monoclinic AsGaNa in C2/m, -3% isotropic strain within the (001) plane | BEEF-vdW | E(ε) − E(0) 10.23 meV atom⁻¹ | mean in-plane stress σ_∥ (positive = tensile) -2.189 GPa
2H-CuO2Sc in P63/mmc, uniaxial strain ε = -1% along [1-100] | HSE06 | calculated E_g 3.65 eV; vs experimental value: unstrained CuO2Sc (phase not stated): optical gap 3.3 eV